Simulation summary

formula & system & method & remark & result \\
\hline
hydrogenated a-SiCN containing 39 atom % H (Si$_{36}$N$_{22}$C$_{28}$H$_{54}$ supercell) & reaction Si-H + NH3 → Si-NH2 + H2 of one molecule with one Si-H bond, at one 1.49 Å bond picked for a low transition state, with the attacked Si bonded to 1 H, 1 N and 2 C, and the leaving H to 1 Si, before the molecule comes & r2SCAN+rVV10 & the glass is a bond-switching model & Bader charge of the attacked Si 2.83 e; Bader charge of the leaving H -0.67 e \\
organosilicate glass (SiCOH) with two methyl groups to three Si (modelled as Si27C18O45H54) & reaction Si-O + NH3 → Si-NH2 + H-O of one molecule with one Si-O bond, at one 1.63 Å bond picked for a low product, with the attacked Si bonded to 3 O and 1 C, and the leaving O to 2 Si at an angle of 138° to the bond, at the transition state & r2SCAN+rVV10 & the glass is a bond-switching model & Bader charge of the attacked Si 3.12 e; Bader charge of the leaving O -1.56 e; Bader charge of the molecule's N -1.51 e; Bader charge of the transferred H 0.57 e \\